thermal Rh ALD on a Rh(111) substrate with RhCp(CO)2 as the precursor, O3 as the first co-reactant and H2 as the second, doses: 10 Pa for 2 s then 100 Pa for 10 s then 100 Pa for 10 s, with 5 s purges by a mean-field microkinetic model on r²SCAN+rVV10//rev-vdW-DF2 (worse than guessing on published processes) (remark: this model missed its lab check; the model has no sink for the precursor's carbon, so any that stays limits growth; the slab's lower magnetic state isn't used) -> T_low of the atomic layer deposition window, scanned from 50 to 400 °C 100 °C
Ca-Cd compound CaCd2 in Imma, orthorhombic, r2SCAN-relaxed structure, a < b < c by PBEsol + Boltzmann transport with a constant relaxation time (remark: the same calculation in r2SCAN missed its lab check on Hall coefficients for a constant mean free path; a component's sign depends on the scattering that is assumed) -> ordinary Hall coefficient R0 at 295 K in a weak field parallel to a (negative for electron-like carriers) 0.393 ×10⁻¹⁰ m³/C, 295 K ordinary Hall coeff. (low field, B along b, − for electrons, + for holes) 2.80 ×10⁻¹⁰ m³/C, low-field ordinary Hall coeff. (295 K, B ∥ c, n-type negative) 0.006 ×10⁻¹⁰ m³/C, 295 K ordinary Hall coeff. (low field, avg. over directions, − for electrons, + for holes) 1.07 ×10⁻¹⁰ m³/C
the aqueous conversion of [Cu(C5H5N)(H2O)2]⁺ (distorted T-shaped, singlet, ligand bound by 1 ring N) to [Cu(C5H5N)(H2O)3]⁺ (tetrahedral, singlet, ligand bound by 1 ring N), balanced by liquid water; ligand, in any protonation state: pyridine by PBE0-D3(BJ)/SMD//B3LYP-D4 with no outer waters (remark: not checked against measurements) -> standard Gibbs energy change (ΔG°, 25 °C) 8.3 kJ/mol
surface reaction WBr5* + SiH3* ⟶ WBr4* + SiH3Br* on the Si-terminated tetragonal WSi2(112) slab by optB88-vdW//rev-vdW-DF2 (remark: this method puts whole depositions too far uphill; the surface itself rearranges) -> ΔE_rxn (species adsorbed separately) 0.66 eV